Simulation summary

- CuLaSeTe (space group P2₁/c): r²SCAN+rVV10 B/G 1.93, longitudinal acoustic velocity 3.90 km s⁻¹, transverse acoustic velocity 2.16 km s⁻¹, mean acoustic wave velocity 2.41 km s⁻¹, θ_Debye 246 K, κ_L,min 0.54 W/m-K
- LaY2TaO7 (space group Cmcm): HSE computed E_gap 5.31 eV
- Zr2Ti4Zn3N3 (space group C2/c): r²SCAN V/N 13.5 Å3/atom
- CoIrNi₄ (space group P1̄): r²SCAN plasma frequency 4.51 eV, root-mean-square Fermi velocity 3.33 ×10⁵ m/s, resistivity–mean free path product (ρλ) 10.2 ×10⁻¹⁶ Ω m², smallest principal plasma frequency 3.68 eV, maximum plasma frequency 5.03 eV, figure of merit ρλ along the optimal transport axis 8.21 ×10⁻¹⁶ Ω m²
- FrNpTe₂ (space group P6₃/mmc): r²SCAN+rVV10 local magnetic moment on Np 3.86 μ_B, local magnetic moment on Te -0.05 μ_B
- Ir₂NbSrTa (space group I4̄m2): r²SCAN Nb–Ir nearest-neighbor distance 2.59 angstrom, Ta–Ir nearest-neighbor distance 2.59 angstrom, Sr–Ir nearest-neighbor distance 3.45 angstrom
- CuPd₈Sb₂ (space group Immm): r²SCAN L* 81, CIELAB a* 1, CIE b* 4, C* value in CIELAB color space 4
- AsPZn₃ (space group P2₁/m): r²SCAN mean net atomic charge of Zn from Bader analysis 0.63 e, mean net atomic charge of As from Bader analysis -0.95 e, mean net atomic charge of P from Bader analysis -0.95 e
- AlAuTe₂ (space group I4̄2m): r²SCAN + SOC valence-band spin splitting Δ_v 35 meV, SOC-induced conduction-band spin splitting 6 meV, k-linear conduction-band spin-splitting coefficient 0.30 eV Å
- LiBaGaN2 (space group C2/m): HSE computed E_gap 1.82 eV
- K3Mg2CoF9 (space group P-3m1): r²SCAN+U ⟨μ_spin(Co)⟩ including induced moments 3 μ_B
- B₂Co₅GaV₂ (space group P4/mbm): r²SCAN magnetization M 0.42 μ_B/atom
- NbTiZn (space group C2/m): r²SCAN formation energy from the elements -0.10 eV/atom
- AgBaLaS₂Se (space group Cmcm): HSE computed direct band gap 2.71 eV, computed band gap in the presence of spin-orbit coupling 2.49 eV
- ClK₆O₅P (space group F4̄3m): r²SCAN shifted to the HSE06 gap direct absorption onset at α = 10 μm⁻¹ 4.23 eV, linear absorption coefficient (direct transitions, 589 nm) 0.00 per μm, ideal solar cell efficiency for a 0.5 μm thick absorber with direct absorption only 1.9 %
- CrRh₃ (space group Pmmn): r²SCAN plasma frequency 4.31 eV, root-mean-square Fermi velocity 2.96 ×10⁵ m/s, resistivity–mean free path product (ρλ) 8.57 ×10⁻¹⁶ Ω m², smallest principal plasma frequency 2.72 eV, maximum plasma frequency 5.23 eV, figure of merit ρλ along the optimal transport axis 5.91 ×10⁻¹⁶ Ω m²